1. bond-switch-generated a-SiO2 of normal density, reaction Si-O + HBr → Si-Br + H-O of one molecule with one Si-O bond, minimum over the sampled bonds of this type: r2SCAN on r2SCAN+rVV10 geometries (remark: the same calculation in r2SCAN+rVV10 missed its lab check on reaction energies; the glass is a bond-switching model) net reaction energy E_rxn (reference: molecule in vacuum and empty glass matrix, negative values favorable) 0.17 eV
2. 4H-carborundum, Al_Si, 4H polytype, charge 0, spin 1/2, on the hexagonal site of Si, about C1 symmetry, nucleus: C with 4 Si at 1.89 to 1.90 Å, 6.25 Å from the atom with the most spin: DD-PBE0 on HSE06 geometries (remark: the cell is far too small for this state; sensitive to the k-mesh) spin-up minus spin-down electron count in the atom's Voronoi cell 0.043 electrons
3. molybdenum (#229), decohesion at a (100) layer of silver atoms substituting for molybdenum, 2.52 Ag atoms/nm² (1 per 4 primitive surface cells), charge-neutral supercell, cleaved between atomic layers 1.58 Å apart: RPBE on rescaled r2SCAN geometries (remark: not checked against measurements; may be of another magnetic state) change in rigid work of separation per Ag atom relative to the pure crystal -2.77 eV, peak cohesive stress in unrelaxed cleavage, approximated by the stress at r2SCAN's peak-stress opening 31.5 GPa, estimated change in peak cohesive stress (σ_max − σ_max,pure)/σ_max,pure at the r2SCAN peak-traction opening -15.1 %
4. hafnium dioxide (#29), W_Hf, charge -3, spin 1/2, about C1 symmetry, nucleus: Hf with 7 O at 2.06 to 2.20 Å, 3.48 Å from the atom with the most spin: HSE06 (remark: the electron may be partly the host's own) spin-up minus spin-down electron count in the atom's Voronoi cell 0.003 electrons, integrated d spin density inside the atomic PAW sphere 0.002 electrons
5. bare Ir(111) surface, C atom (in C10H9Co2O4; bonded to 3 H and C; one of 3 alike) of reacted dicobalt hexacarbonyl tert-butylacetylene (split into C10H9Co2O4 (on Ir), 2 × CO (on Ir) and H (on Ir)), adsorbed at a surface density of 0.63 × 10¹⁴ per cm²: r2SCAN ΔSCF on r2SCAN+rVV10 geometries (remark: not checked against measurements; other products may be lower) initial-state part of the C 1s shift (relative to C bonded to 3 H and C in gaseous CCTBA, after adding the adsorbate-free surface's work function) 0.23 eV
6. clean Ge(001)-(2×1), reaction SnCl2(g) → SnCl2* (addition to dangling bonds; the Sn atom bridges the two sites) at neighbouring atoms of two dimers in one row (bare Ge and bare Ge), 2.56 nm² supercell: transition-state theory on rev-vdW-DF2//r2SCAN+rVV10 (remark: r2SCAN+rVV10 missed its lab check on barriers; a barrierless path may exist; a lower path may exist; the saddle may be that of another motion) log10(k/s⁻¹) from the adsorbed state at 300 °C 8.7, log10(k/s⁻¹) from the adsorbed state at 400 °C 9.3, log10(k/s⁻¹) from the adsorbed state at 500 °C 9.8
7. hydroxylated α-Al2O3(1-102), with 4.1 terminal OH and 4.1 bridging OH per nm², C atom (bonded to 3 H and C) of intact adsorbed EtOH, coverage 0.82 per nm²: r2SCAN+rVV10 bond length d(C-H) 1.09 Å, d(C–C) 1.51 Å, height relative to the topmost heavy atom of the surface before adsorption 2.0 Å
8. CH3CH2I adsorbate on Ru(0001) predosed with 1.3 hfac per square nanometre, 1.59 nm² cell, hfac: hexafluoroacetylacetonate: RPBE//rev-vdW-DF2 (remark: the same calculation in rev-vdW-DF2 missed its lab check on clean surfaces; the clean surface's cell may differ in width) adsorption energy relative to that on the clean surface (positive = destabilized) -0.15 eV
9. ZrO2 in the tetragonal P42/nmc structure with La replacing 6.25% of the cations, charge-balanced by vacancies on 1.56% of the O sites, lattice-matched to the polar phase's (111) plane under +1% biaxial strain, own minimum-energy orientation, cation disorder from a single Zr30La2O63 SQS: r2SCAN+rVV10 (remark: this method missed its lab check) energy relative to the polar orthorhombic Pca2_1 film 0.9 meV per formula unit
10. Si(111), with one CH3 on each top Si atom, O atom (bonded to 2 Si of the surface; one of 2 alike) of reacted RuO4 (split into HORu (with H from the slab, on C) and 3 × O (on Si)), coverage 0.87 per nm²: r2SCAN on r2SCAN+rVV10 geometries (remark: other products may be lower) Q_Bader of O (ground state) -1.65 e, final-state partial charge on O from Bader analysis, including the charge of the core hole -0.97 e, number of electrons gained by the adsorbate on core-hole formation from Bader analysis, which overestimates the charge transfer 0.28, range of initial-state O 1s core-level shifts among like atoms (max − min) 0.09 eV
11. aqueous acid hydrolysis with H3O⁺ of the Zr–O bond of ZrF3–OSi(OH)3 (cluster model of Zr silicate), hydrolysis reaction, 3 additional explicit waters, etchant concentration 1 mol/L: PBE0-D3(BJ)/SMD//B3LYP-D4 (remark: this method missed its lab check; includes the metal's uptake of water; the metal may hold too few waters; forms with a further bridge, which can be much lower, were left out) G_rel of the reactant complex (RC) at 25 °C, with the infinitely separated reactants set to zero -29.4 kJ/mol, relative Gibbs free energy of the Zr–O cleavage TS at 25 °C (separated reactants = 0) -3.3 kJ/mol, free energy of the product complex with respect to the isolated reactants at 25 °C -36.7 kJ/mol
12. amorphous In-Ga-Zn-O (In:Ga:Zn = 3:2:1), Ga atom (bonded to 4 O; to 5 O without the defect; 2.38 Å from the defect) at an O vacancy holding one H (charge +1; as H on metal; the missing O was bonded to 3 In and 1 Ga; nearest metals In at 2.1 Å, In at 2.3 Å, In at 2.3 Å, Ga at 2.4 Å and Ga at 3.7 Å): HSE06 on r2SCAN geometries (remark: such values missed their lab check; a learned potential made the glass) ⁷¹Ga QCC (C_Q) 21.0 MHz
13. titanium on Ni sites in the NiAl(110) / Ta-terminated WC-type TaN(0001) coincidence interface, solute coverage 1 atom per 1.51 nm², 13:20 coincidence cell, 16.1° rotation, TaN strained 1.5% and -0.6%: PBEsol (remark: not checked against measurements; an idealized interface, with no sites tried inside the TaN) ΔE_seg for the lowest-energy segregation site, bulk NiAl substitutional reference (negative = attractive) -1.06 eV
14. substitutional Ni on Si sites at the (114)[1-10] symmetric tilt grain boundary of C11b-WSi2, 1 solute atom per 0.82 nm²: RPBE (remark: not checked against measurements; the fracture surfaces are metastable) Rice-Wang change in cleavage work per impurity atom (negative when embrittling), impurity left in place on cleavage 1.47 eV
15. a-Si3N4 whose surface holds 4.3 F and 4.3 NH per nm², surface N atom (bonded to H and Si, and to C of the adsorbate; 0.2 Å below the adsorbate-free surface's top heavy atom) beside reacted CO (inserted into a surface Si-N bond), adsorbed at a surface density of 0.86 × 10¹⁴ per cm²: r2SCAN ΔSCF on r2SCAN+rVV10 geometries (remark: its lab check passed, but had no case like this; one small patch, and a learned potential made the glass; the surface is metastable, as it has a lower form; other products may be lower) N 1s core-level binding energy (CLBE, from the surface's pre-adsorption vacuum level, aligned to one measured peak) 403.92 eV, binding energy offset of the nitrogen 1s photoemission peak from the substrate's own peak 1.10 eV, initial-state term of ΔE_B(N 1s) relative to the substrate line 0.62 eV, final-state component of the N 1s CLS (referenced to the substrate line) 0.48 eV
16. near-interface V_O–S complex for SiO2 on polar-face 4H-SiC, in a-SiO2 0.7 Å from interface 2, the C-face 4H-SiC(000-1)/a-SiO2 interface: HSE06 (remark: one site in one model; shallow levels aren't counted) trap charge state in equilibrium with E_F at E_v of 4H-SiC 1 e, lowest-formation-energy charge state at the 4H-SiC conduction band minimum 0.00 e
17. amorphous In-Ga-Zn oxide (In:Ga:Zn = 2:1:2), O atom (bonded to 3 In and 1 Zn at 2.06 to 2.23 Å), defect-free, quenched sample 5: HSE06 on r2SCAN geometries (remark: such values missed their lab check; a learned potential made the glass) C_Q(¹⁷O) -4.00 MHz
18. zinc-blende SiGe (F-43m), B on Ge's site next to P on Si's site, an ordered alloy, charge 0, C3v symmetry, atom: the defect's P, with 1 B and 3 Ge as neighbours: r2SCAN Einstein frequency along the stiffest axis (all other atoms fixed) 315 cm⁻¹, single-atom vibrational frequency along the axis of intermediate stiffness with all other atoms frozen 314 cm⁻¹, Einstein wavenumber along the softest principal axis (all other atoms fixed) 303 cm⁻¹
19. reaction RuF5(g) + 4 AlH(CH3)2(g) → RuAl(cr) + 2 Al(CH3)2F(g) + AlF3(g) + 4 CH4(g): ωB97M(2) with measured sublimation enthalpies and rev-vdW-DF2's formation energy of the solid (remark: the same calculation in ωB97M-V missed its lab check) reaction enthalpy ΔH at T = 298 K -17.49 eV
20. aluminium antimonide (#216), Sb-site O in the core of the 30° Sb-core Shockley partial, Burgers vector 1/6⟨112⟩, line along ⟨110⟩, glide plane (111), core structure: glide set, with its core atoms paired along the line, one defect per 17.5 Å of line: r2SCAN O nearest-neighbour distance at the dislocation core (q = -1) 1.88 Å, Löwdin charge on O at the dislocation core in charge state -1 -0.81 e, core-centre distance of the minimum-energy site, charge -1 1.3 Å, excess Voronoi volume of its most stable site in the clean dislocation core, for charge state -1 7.6 %
21. reaction AlH(dmap)* → AlH* + dmap* on Al/Cu-terminated η2-CuAl(001) (axes b < c < a), dmap: 1-dimethylamino-2-propoxide: optB88-vdW//rev-vdW-DF2 (remark: this method puts whole depositions too far uphill) reaction energy for separately adsorbed reactants and products 0.32 eV
22. gallium mononitride, Cd_Ga–Mg_Ga pair, overall spin moment 2 μB when the defect charge is 0, 1 μB when it is -1: HSE06 (remark: such values missed their lab check) effective phonon energy at charge 0, 0/-1 configuration coordinate 28 meV, E_rel (q = -1, from the q = 0 geometry) 0.37 eV, Huang–Rhys factor in charge state -1, starting from the geometry of charge state 0 8.0, effective phonon energy at charge -1, 0/-1 configuration coordinate 36 meV, spectral width of the emission at T = 0 K (e⁻ capture, initial q = 0) 0.36 eV
23. bare W(110) surface, Ti atom (in Cl3Ti; bonded to 3 Cl, and to 4 W of the surface) of the adsorbed product of the step TiCl4 → TiCl3* + Cl*, adsorbed at a surface density of 0.88 × 10¹⁴ per cm²: PBEsol ΔSCF on r2SCAN+rVV10 geometries (remark: not checked against measurements; the product may have lower forms; less sure for a transition metal in a compound) E_B(Ti 2p3/2) + Φ(adsorbate-free surface) − E_B(Ti 2p3/2 of Ti bonded to 4 Cl in gas-phase TiCl4) -4.99 eV
24. Al2O3 film on the Al0.25Ga0.75N(0001) substrate, N atom (bonded to 1 Al at 1.90 Å and 3 Ga at 1.96 to 1.97 Å; 3.5 Å from the defect's centre; 3.5 Å into the Al0.25Ga0.75N from the interface at the N face (000-1) of Al0.25Ga0.75N) at an N dangling bond (backed by three Ga) with S in place of the N (charge 0; 0.5 Å into the Al0.25Ga0.75N from the interface at the N face (000-1) of Al0.25Ga0.75N) in a stack: PBEsol ΔSCF on HSE06 geometries (remark: atoms' shifts narrowly missed their lab check; one small model of the interface; the glass has partly ordered) N 1s binding energy shift with respect to the same atom without the defect 0.08 eV, initial-state contribution to the N 1s core-level shift relative to the same atom without the defect 0.13 eV, N 1s chemical shift due to final-state effects, relative to the same atom in the defect-free system -0.05 eV
25. homogeneous gas-phase silylation step SnCl2 + Si2Cl6 → Sn(SiCl3)Cl + SiCl4: PBE0-D3(BJ)//ωB97X-D3(BJ) (remark: not checked against measurements) enthalpy change from reactants to products at 298 K 37.6 kJ/mol
26. amorphous In-Ga-Zn-O (In:Ga:Zn = 1:3:6), O atom (neighbours Zn at 1.95 Å (which has 4 O), Zn at 1.97 Å (4 O), In at 2.14 Å (5 O), In at 2.28 Å (4 O); 3.15 Å from the defect) at an O vacancy (charge 0; the missing O was bonded to 3 In and 1 Zn; nearest metals In at 2.0 Å, Zn at 2.4 Å, In at 2.5 Å, In at 2.5 Å and In at 3.0 Å): r2SCAN with half a core hole (remark: such values missed their lab check; a learned potential made the glass; it may ionize in a larger cell) O K-edge NEXAFS onset shift referenced to the same atom without the defect -1.12 eV, E_centroid(with defect) − E_centroid(without defect) for the same atom's O K-edge absorption -0.13 eV
27. the reaction Hf(N(CH3)2)3N* + H* → Hf(N(CH3)2)2N* + HN(CH3)2* on Hf/N-terminated HfN(100): RPBE//rev-vdW-DF2 (remark: this method puts whole depositions too far uphill) reaction energy for separately adsorbed reactants and products 1.03 eV
28. metallic rhodium (#225), Ga randomly substituted for Rh, concentration of 12.0 per 100 host sites: r2SCAN on PBEsol geometries approx. Rh share of PDOS(E_F) 99 %, approx. Ga share of PDOS(E_F) 1 %
29. wurtzite AlN (P63mc), Zn on Al's site next to Zn on Al's site, charge +1, spin 3/2, about Cs symmetry, nucleus: N with 3 Al at 1.89 to 1.91 Å and 1 Zn at 2.17 Å, with the most spin, mean of 2 alike: r2SCAN on HSE06 geometries ¹⁴N quadrupole coupling constant e²qQ/h 4.57 MHz, spin-up minus spin-down electron count in the atom's Voronoi cell 0.509 electrons
30. GaAlAs2 (P-4m2) with Se on 6.25% of the As sites (1.4×10²¹ cm⁻³), ordered alloy, periodic array of neutral dopants, at the undoped r2SCAN lattice, no spin-orbit coupling: HSE06 on r2SCAN geometries (remark: not checked against measurements) height of the zone-center valley above the bottom of the conduction band in the pure host 0.049 eV, doping-induced shift of the Γ valley relative to the conduction band edge -0.084 eV, E_c(0.94 of Γ→M) − E_CBM in the undoped host 0.254 eV, change on doping of the conduction-band valley energy at 0.94 from Γ to M relative to E_C 0.023 eV
31. baddeleyite (zirconium oxide), Ge_Zr–Y_Zr pair, charge 0, spin 1/2, about C1 symmetry, nucleus: Zr with 7 O at 2.02 to 2.36 Å, 2.12 Å from the atom with the most spin: DD-PBE0 on HSE06 geometries (remark: a lower, rearranged state exists) ⁹¹Zr quadrupole coupling constant C_Q -40.6 MHz, spin-up minus spin-down electron count in the atom's Voronoi cell -0.018 electrons
32. Zr diffusion along the coincidence interface of Mo(110) with Ti-terminated TiN(111), matched at 14:13 surface cells, rotated by 0.8°, TiN strained by 0.2% and -2.7%: RPBE (remark: the same calculation in r2SCAN missed its lab check; an idealized interface) E_m of the substitutional Zr–Mo vacancy pair along [-111] 1.70 eV, E_m of the substitutional Zr–Mo vacancy pair along [1-12] 1.70 eV